First-principles data

CsK2OI in P4/mmm by r2SCAN+rVV10 -> computed lowest direct bandgap 0.84 eV, computed band gap with SOC 0.85 eV